{"formula": "Ba2CaFeO6", "sg": "Fm-3m", "case": "(110) surface, 5.8 Å film", "xc": "HSE12s", "largest spin moment on one atom [μB]": 2.769}
{"formula": "rhombohedral Ba3Cr2S6", "sg": "#167", "xc": "vdW-DF2", "remark": "not the ground state", "largest spin moment on one atom [μB]": 2.837}
{"formula": "MnPbTeO6", "sg": "P312", "xc": "vdW-DF-cx+U", "remark": "not the ground state", "largest spin moment on one atom [μB]": 3.113}
{"formula": "MnNiS4", "sg": "C2/m", "case": "sheet, 2 layers", "xc": "MS-PBEl", "largest spin moment on one atom [μB]": 2.943}